Relaxed structures from a DFT study of NH3 adsorbed on Ru(0001) precovered with 1.3 cod per nm²

They can include metastable forms and reference structures, such as a clean host or a free molecule. Learned potentials proposed many of the starting structures, and made any amorphous part.

A slab (C16H27NRu100), relaxed in rev-vdW-DF2 with the first 50 atoms held:
144
Lattice="13.5531 0 0 -6.7765 11.7373 0 0 0 25" pbc="T T F"
Ru 0 1.565 6
Ru 2.711 1.565 6
Ru 5.421 1.565 6
Ru 8.132 1.565 6
Ru 10.842 1.565 6
Ru -1.355 3.912 6
Ru 1.355 3.912 6
Ru 4.066 3.912 6
Ru 6.777 3.912 6
Ru 9.487 3.912 6
Ru -2.711 6.26 6
Ru 0 6.26 6
Ru 2.711 6.26 6
Ru 5.421 6.26 6
Ru 8.132 6.26 6
Ru -4.066 8.607 6
Ru -1.355 8.607 6
Ru 1.355 8.607 6
Ru 4.066 8.607 6
Ru 6.776 8.607 6
Ru -5.421 10.955 6
Ru -2.711 10.955 6
Ru 0 10.955 6
Ru 2.711 10.955 6
Ru 5.421 10.955 6
Ru 1.355 0.782 8.138
Ru 4.066 0.782 8.138
Ru 6.777 0.782 8.138
Ru 9.487 0.782 8.138
Ru 12.198 0.782 8.138
Ru 0 3.13 8.138
Ru 2.711 3.13 8.138
Ru 5.421 3.13 8.138
Ru 8.132 3.13 8.138
Ru 10.843 3.13 8.138
Ru -1.355 5.477 8.138
Ru 1.355 5.477 8.138
Ru 4.066 5.477 8.138
Ru 6.777 5.477 8.138
Ru 9.487 5.477 8.138
Ru -2.711 7.825 8.138
Ru 0 7.825 8.138
Ru 2.711 7.825 8.138
Ru 5.421 7.825 8.138
Ru 8.132 7.825 8.138
Ru -4.066 10.172 8.138
Ru -1.355 10.172 8.138
Ru 1.355 10.172 8.138
Ru 4.066 10.172 8.138
Ru 6.777 10.172 8.138
Ru 0.005 1.562 10.266
Ru 2.713 1.587 10.271
Ru 5.405 1.569 10.268
Ru 8.134 1.567 10.255
Ru 10.849 1.564 10.276
Ru -1.363 3.92 10.278
Ru 1.374 3.904 10.273
Ru 4.055 3.904 10.27
Ru 6.794 3.913 10.26
Ru 9.483 3.903 10.277
Ru 2.717 6.246 10.267
Ru -2.708 6.255 10.259
Ru -0.002 6.263 10.28
Ru 5.42 6.255 10.26
Ru 8.133 6.267 10.275
Ru -4.07 8.607 10.269
Ru -1.345 8.62 10.281
Ru 1.359 8.629 10.262
Ru 4.069 8.616 10.26
Ru 6.783 8.602 10.265
Ru 0.02 10.946 10.259
Ru 2.69 10.944 10.274
Ru -5.415 10.954 10.271
Ru -2.711 10.951 10.275
Ru 5.418 10.957 10.27
Ru 1.323 0.719 12.327
Ru 12.217 0.743 12.32
Ru 6.774 0.784 12.335
Ru 5.46 3.134 12.348
Ru 8.109 3.161 12.314
Ru -1.384 5.525 12.321
Ru 4.094 5.538 12.318
Ru 6.801 5.491 12.326
Ru 9.481 5.49 12.325
Ru -2.717 7.815 12.33
Ru 2.775 7.832 12.343
Ru 5.452 7.804 12.318
Ru 8.134 7.827 12.336
Ru -4.055 10.149 12.333
Ru -1.42 10.16 12.324
Ru 4.143 10.162 12.325
Ru 6.769 10.184 12.332
Ru 4.027 0.759 12.358
Ru 9.51 0.768 12.359
Ru -0.001 3.088 12.352
Ru 10.845 3.129 12.375
Ru 1.379 5.466 12.357
Ru -0.043 7.829 12.368
Ru 2.723 3.131 12.828
Ru 1.362 10.161 12.83
H 9.2 0.847 14.242
H 6.942 0.897 14.195
H 4.283 0.988 14.242
H 5.481 2.943 14.202
H -0.056 3.358 14.173
H 1.108 5.3 14.219
H 2.584 7.635 14.167
H 0.281 7.671 14.232
C 1.096 3.15 14.323
C 4.332 3.137 14.335
C 2.165 8.73 14.318
C 0.552 11.537 14.334
C 3.591 1.892 14.418
C 1.829 4.399 14.392
C 0.718 8.734 14.398
C 2.002 11.522 14.415
N 10.767 3.228 14.592
H 9.785 3.256 14.887
H -2.336 4.096 14.904
H 4.787 5.128 14.93
H -1.395 10.905 14.924
H 0.612 1.187 14.981
H 11.232 2.424 15.027
H 4.109 9.297 14.964
C 4.202 4.279 15.331
C 3.074 9.392 15.342
C -0.368 10.849 15.33
C 1.213 2.037 15.353
C 2.658 1.568 15.581
C 2.752 4.725 15.564
C -0.02 9.374 15.57
C 2.754 10.875 15.574
H 2.661 0.479 15.741
H 2.733 5.812 15.747
H 3.699 11.419 15.733
H -0.951 8.812 15.75
H 0.751 2.357 16.309
H 4.684 3.999 16.289
H 3.04 8.828 16.296
H -0.38 11.411 16.287
H 3.075 2.022 16.498
H 2.339 4.253 16.473
H 0.599 9.26 16.477
H 2.156 11.007 16.493

A slab (C16H27NRu100), relaxed in rev-vdW-DF2 with the first 50 atoms held:
144
Lattice="13.5531 0 0 -6.7765 11.7373 0 0 0 25" pbc="T T F"
Ru 0 1.565 6
Ru 2.711 1.565 6
Ru 5.421 1.565 6
Ru 8.132 1.565 6
Ru 10.842 1.565 6
Ru -1.355 3.912 6
Ru 1.355 3.912 6
Ru 4.066 3.912 6
Ru 6.777 3.912 6
Ru 9.487 3.912 6
Ru -2.711 6.26 6
Ru 0 6.26 6
Ru 2.711 6.26 6
Ru 5.421 6.26 6
Ru 8.132 6.26 6
Ru -4.066 8.607 6
Ru -1.355 8.607 6
Ru 1.355 8.607 6
Ru 4.066 8.607 6
Ru 6.776 8.607 6
Ru -5.421 10.955 6
Ru -2.711 10.955 6
Ru 0 10.955 6
Ru 2.711 10.955 6
Ru 5.421 10.955 6
Ru 1.355 0.782 8.138
Ru 4.066 0.782 8.138
Ru 6.777 0.782 8.138
Ru 9.487 0.782 8.138
Ru 12.198 0.782 8.138
Ru 0 3.13 8.138
Ru 2.711 3.13 8.138
Ru 5.421 3.13 8.138
Ru 8.132 3.13 8.138
Ru 10.843 3.13 8.138
Ru -1.355 5.477 8.138
Ru 1.355 5.477 8.138
Ru 4.066 5.477 8.138
Ru 6.777 5.477 8.138
Ru 9.487 5.477 8.138
Ru -2.711 7.825 8.138
Ru 0 7.825 8.138
Ru 2.711 7.825 8.138
Ru 5.421 7.825 8.138
Ru 8.132 7.825 8.138
Ru -4.066 10.172 8.138
Ru -1.355 10.172 8.138
Ru 1.355 10.172 8.138
Ru 4.066 10.172 8.138
Ru 6.777 10.172 8.138
Ru 1.364 3.916 10.245
Ru -0.003 1.575 10.281
Ru 2.71 1.556 10.261
Ru 5.424 1.576 10.272
Ru 8.156 1.56 10.262
Ru 10.816 1.561 10.272
Ru -1.341 3.917 10.279
Ru 4.061 3.924 10.257
Ru 6.761 3.924 10.252
Ru 9.494 3.91 10.267
Ru -2.711 6.258 10.272
Ru 0.013 6.258 10.289
Ru 2.705 6.255 10.281
Ru 5.415 6.26 10.288
Ru 8.135 6.258 10.273
Ru -4.068 8.61 10.275
Ru -1.356 8.607 10.265
Ru 1.352 8.617 10.28
Ru 4.071 8.61 10.267
Ru 6.777 8.608 10.273
Ru -5.414 10.957 10.274
Ru -2.711 10.955 10.271
Ru 0.008 10.966 10.279
Ru 2.714 10.981 10.263
Ru 5.42 10.965 10.27
Ru 1.328 0.776 12.32
Ru 4.105 0.794 12.319
Ru 6.712 0.785 12.323
Ru 12.272 0.783 12.325
Ru 0.024 3.126 12.348
Ru 2.733 3.1 12.328
Ru 5.409 3.121 12.307
Ru -1.397 5.504 12.321
Ru 6.828 5.472 12.318
Ru 9.494 5.505 12.329
Ru -2.698 7.802 12.324
Ru 2.69 7.829 12.313
Ru 5.458 7.839 12.341
Ru 8.127 7.803 12.328
Ru -0.037 7.854 12.332
Ru -1.348 10.175 12.32
Ru 6.785 10.181 12.318
Ru 10.871 3.142 12.372
Ru 8.107 3.154 12.355
Ru -4.059 10.175 12.388
Ru 1.304 10.197 12.371
Ru 4.129 10.193 12.353
Ru 1.343 5.503 12.469
Ru 4.103 5.514 12.478
Ru 9.496 0.787 12.829
H 2.8 2.704 14.227
H 8.289 3.3 14.194
H 10.559 3.251 14.248
H 3.933 10.029 14.182
H 1.606 10.07 14.238
C 8.685 2.197 14.324
C 1.274 4.332 14.327
H 2.599 8.142 14.252
C 3.506 11.118 14.327
C 10.134 2.183 14.405
H 0.354 3.675 14.36
C 4.171 6.586 14.389
H 5.081 7.242 14.432
C 2.057 11.127 14.401
C 4.499 5.199 14.6
C 0.942 5.708 14.601
N -4.044 10.138 14.587
H 5.581 5.032 14.714
H -0.139 5.873 14.718
H 6.737 1.612 14.941
C 2.441 3.555 14.909
H -3.216 9.63 14.915
H -4.888 9.667 14.928
H -4.019 11.098 14.947
C 2.987 7.339 14.963
H 5.446 11.686 14.973
C 7.767 1.522 15.332
C 11.189 0.049 15.35
C 3.704 4.227 15.457
C 1.737 6.638 15.502
C 8.091 0.04 15.566
C 10.874 1.535 15.572
H 11.817 2.081 15.737
H 2.023 2.925 15.723
H 4.387 3.393 15.699
H 0.375 11.227 15.732
H 1.051 7.454 15.791
H 3.382 7.99 15.772
H 7.787 2.084 16.288
H 4.373 11.229 16.308
H 3.472 4.706 16.426
H 1.985 6.117 16.444
H 10.269 1.675 16.485
H 1.922 11.65 16.48

A slab (C16H27NRu100), relaxed in rev-vdW-DF2 with the first 50 atoms held:
144
Lattice="13.5531 0 0 -6.7765 11.7373 0 0 0 25" pbc="T T F"
Ru 0 1.565 6
Ru 2.711 1.565 6
Ru 5.421 1.565 6
Ru 8.132 1.565 6
Ru 10.842 1.565 6
Ru -1.355 3.912 6
Ru 1.355 3.912 6
Ru 4.066 3.912 6
Ru 6.777 3.912 6
Ru 9.487 3.912 6
Ru -2.711 6.26 6
Ru 0 6.26 6
Ru 2.711 6.26 6
Ru 5.421 6.26 6
Ru 8.132 6.26 6
Ru -4.066 8.607 6
Ru -1.355 8.607 6
Ru 1.355 8.607 6
Ru 4.066 8.607 6
Ru 6.776 8.607 6
Ru -5.421 10.955 6
Ru -2.711 10.955 6
Ru 0 10.955 6
Ru 2.711 10.955 6
Ru 5.421 10.955 6
Ru 1.355 0.782 8.138
Ru 4.066 0.782 8.138
Ru 6.777 0.782 8.138
Ru 9.487 0.782 8.138
Ru 12.198 0.782 8.138
Ru 0 3.13 8.138
Ru 2.711 3.13 8.138
Ru 5.421 3.13 8.138
Ru 8.132 3.13 8.138
Ru 10.843 3.13 8.138
Ru -1.355 5.477 8.138
Ru 1.355 5.477 8.138
Ru 4.066 5.477 8.138
Ru 6.777 5.477 8.138
Ru 9.487 5.477 8.138
Ru -2.711 7.825 8.138
Ru 0 7.825 8.138
Ru 2.711 7.825 8.138
Ru 5.421 7.825 8.138
Ru 8.132 7.825 8.138
Ru -4.066 10.172 8.138
Ru -1.355 10.172 8.138
Ru 1.355 10.172 8.138
Ru 4.066 10.172 8.138
Ru 6.777 10.172 8.138
Ru 0.013 1.57 10.258
Ru 2.716 1.562 10.267
Ru 5.417 1.567 10.272
Ru 8.145 1.554 10.262
Ru 10.835 1.552 10.273
Ru -1.357 3.91 10.265
Ru 1.356 3.913 10.277
Ru 4.061 3.915 10.269
Ru 6.783 3.915 10.287
Ru 9.491 3.891 10.271
Ru -2.707 6.265 10.264
Ru -0.003 6.257 10.264
Ru 2.71 6.259 10.268
Ru 5.439 6.258 10.276
Ru 8.132 6.284 10.263
Ru -4.08 8.586 10.271
Ru -1.348 8.606 10.268
Ru 1.36 8.598 10.283
Ru 4.066 8.596 10.283
Ru 6.795 8.601 10.263
Ru -2.71 10.949 10.264
Ru 0.006 10.95 10.27
Ru -5.419 10.951 10.256
Ru 2.716 10.977 10.276
Ru 5.414 10.957 10.266
Ru 4.06 0.739 12.316
Ru 6.759 0.722 12.348
Ru 1.371 0.811 12.321
Ru 12.241 0.786 12.349
Ru 0.022 3.146 12.329
Ru 2.686 3.128 12.322
Ru 8.167 3.127 12.35
Ru 10.866 3.186 12.319
Ru -1.328 5.443 12.322
Ru 6.745 5.446 12.324
Ru 1.35 5.481 12.338
Ru 4.054 5.484 12.318
Ru 9.509 5.456 12.345
Ru 0.007 7.836 12.334
Ru 2.714 7.793 12.338
Ru 1.323 10.11 12.328
Ru -4.037 10.228 12.32
Ru -1.357 10.159 12.321
Ru 6.822 10.197 12.334
Ru 5.383 3.154 12.38
Ru -2.678 7.84 12.371
Ru 5.41 7.78 12.372
Ru 4.02 10.152 12.352
Ru 9.501 0.763 12.835
Ru 8.143 7.814 12.827
H 12.255 0.571 14.203
H 6.701 0.951 14.178
H 7.927 2.955 14.214
H 9.712 5.554 14.2
H -2.732 7.53 14.246
H 5.468 8.132 14.245
H 6.592 10.143 14.167
H 4.266 10.35 14.237
C 7.859 0.785 14.326
C 11.109 0.767 14.34
C 8.963 6.447 14.336
C 7.328 9.235 14.315
C 8.601 2.029 14.401
C -3.869 7.706 14.399
C 6.607 7.981 14.404
C 3.583 11.264 14.419
N 5.154 3.15 14.598
H 4.43 2.463 14.838
H 11.564 2.752 14.95
H 4.813 4.078 14.874
H -4.767 10.645 14.947
H 7.477 5.073 14.961
H 0.603 10.558 14.98
H 6.004 2.936 15.132
C 10.978 1.901 15.342
C -5.188 9.697 15.328
C 7.922 6.005 15.354
C 1.205 11.406 15.353
C -4.049 8.692 15.549
C 9.528 2.346 15.575
C 6.807 7.033 15.584
C 2.65 10.939 15.582
H -3.106 9.243 15.686
H 2.652 9.849 15.74
H 9.513 3.431 15.761
H 5.858 6.508 15.778
H 11.457 1.613 16.3
H 8.416 5.742 16.311
H -5.687 9.943 16.288
H 0.739 11.72 16.309
H 9.115 1.87 16.482
H 7.017 7.637 16.485
H -4.212 8.113 16.477
H 3.067 11.391 16.499

A slab (C16H27NRu100), relaxed in rev-vdW-DF2 with the first 50 atoms held:
144
Lattice="13.5531 0 0 -6.7765 11.7373 0 0 0 25" pbc="T T F"
Ru 0 1.565 6
Ru 2.711 1.565 6
Ru 5.421 1.565 6
Ru 8.132 1.565 6
Ru 10.842 1.565 6
Ru -1.355 3.912 6
Ru 1.355 3.912 6
Ru 4.066 3.912 6
Ru 6.777 3.912 6
Ru 9.487 3.912 6
Ru -2.711 6.26 6
Ru 0 6.26 6
Ru 2.711 6.26 6
Ru 5.421 6.26 6
Ru 8.132 6.26 6
Ru -4.066 8.607 6
Ru -1.355 8.607 6
Ru 1.355 8.607 6
Ru 4.066 8.607 6
Ru 6.776 8.607 6
Ru -5.421 10.955 6
Ru -2.711 10.955 6
Ru 0 10.955 6
Ru 2.711 10.955 6
Ru 5.421 10.955 6
Ru 1.355 0.782 8.138
Ru 4.066 0.782 8.138
Ru 6.777 0.782 8.138
Ru 9.487 0.782 8.138
Ru 12.198 0.782 8.138
Ru 0 3.13 8.138
Ru 2.711 3.13 8.138
Ru 5.421 3.13 8.138
Ru 8.132 3.13 8.138
Ru 10.843 3.13 8.138
Ru -1.355 5.477 8.138
Ru 1.355 5.477 8.138
Ru 4.066 5.477 8.138
Ru 6.777 5.477 8.138
Ru 9.487 5.477 8.138
Ru -2.711 7.825 8.138
Ru 0 7.825 8.138
Ru 2.711 7.825 8.138
Ru 5.421 7.825 8.138
Ru 8.132 7.825 8.138
Ru -4.066 10.172 8.138
Ru -1.355 10.172 8.138
Ru 1.355 10.172 8.138
Ru 4.066 10.172 8.138
Ru 6.777 10.172 8.138
Ru 8.124 6.269 10.249
Ru -2.702 10.96 10.25
Ru 0 1.569 10.271
Ru 2.726 1.561 10.277
Ru 5.416 1.564 10.278
Ru 8.122 1.562 10.287
Ru 10.844 1.569 10.284
Ru -1.357 3.915 10.273
Ru 1.351 3.915 10.269
Ru 4.06 3.923 10.277
Ru 6.779 3.912 10.274
Ru 9.489 3.918 10.293
Ru -2.718 6.267 10.28
Ru -0.001 6.262 10.273
Ru 2.716 6.265 10.266
Ru 5.427 6.276 10.253
Ru -4.084 8.605 10.291
Ru -1.356 8.597 10.265
Ru 1.358 8.612 10.282
Ru 4.08 8.604 10.275
Ru 6.783 8.605 10.28
Ru -5.412 10.963 10.272
Ru 0.003 10.966 10.259
Ru 2.709 10.958 10.28
Ru 5.419 10.96 10.267
Ru 1.324 0.83 12.317
Ru 9.539 0.79 12.332
Ru 12.194 0.815 12.335
Ru 0.01 3.107 12.326
Ru 8.171 3.119 12.344
Ru 10.841 3.116 12.333
Ru 2.676 3.163 12.33
Ru 5.39 3.162 12.32
Ru 1.383 5.488 12.322
Ru 4.039 5.478 12.314
Ru 6.772 5.486 12.319
Ru 9.475 5.485 12.34
Ru -2.679 7.835 12.309
Ru 0.015 7.83 12.328
Ru 2.661 7.826 12.328
Ru -1.331 10.149 12.325
Ru -4.03 10.186 12.327
Ru 1.364 10.155 12.32
Ru 4.043 10.183 12.348
Ru 6.797 10.217 12.33
Ru -1.347 5.481 12.392
Ru 4.061 0.805 12.473
Ru 6.81 0.817 12.479
Ru 5.384 7.853 12.463
Ru 8.148 7.858 12.496
H 6.649 5.153 14.244
H 6.857 10.606 14.238
H 5.273 3.47 14.277
C 5.291 9.013 14.331
H -1.252 9.768 14.25
H -3.697 10.717 14.335
C -2.783 11.382 14.325
C 6.853 1.91 14.382
H 7.759 2.577 14.42
H 9.077 6.085 14.411
C 8.171 6.749 14.38
H 4.37 9.669 14.367
C 7.203 0.531 14.607
C 3.635 1.012 14.601
N -1.268 5.407 14.595
C 4.948 7.632 14.579
C 8.498 8.128 14.633
H 8.287 0.377 14.723
H 2.551 1.165 14.712
H 3.863 7.479 14.69
H -3.975 8.291 14.765
H -0.361 5.025 14.883
C 6.992 5.983 14.947
C 6.458 9.778 14.925
C -1.618 10.615 14.927
C 5.667 2.653 14.97
H -2.014 4.801 14.952
H -1.372 6.351 14.98
C 4.418 1.947 15.505
C 5.72 6.666 15.463
C 7.684 9.07 15.506
C -0.359 11.298 15.473
H 5.025 5.84 15.7
H -2.038 9.996 15.749
H 6.036 10.432 15.716
H 0.329 10.471 15.72
H 3.729 2.761 15.789
H 6.064 3.282 15.795
H 7.39 5.357 15.775
H -5.192 9.882 15.825
H 6.183 0.047 16.437
H 4.664 1.425 16.447
H 5.935 7.15 16.433
H 7.399 8.552 16.439
